compound; space group; system; method; remark; isotropic hyperfine constant a(²⁹Si) [MHz]; ²⁹Si dipolar hyperfine coupling T (A∥ = a_iso + 2T) [MHz]
diamond cubic Si; Fd-3m; Sb on Si's site next to Zn on Si's site, charge 0, spin 1/2, about Cs symmetry, nucleus: Si with 3 Si at 2.33 to 2.36 Å and 1 Zn at 2.40 Å, with the most spin, mean of 2 alike; PBEsol on HSE06 geometries; "probably depends on the cell's size; the isotropic part lacks core polarization"; -37.7; -14.0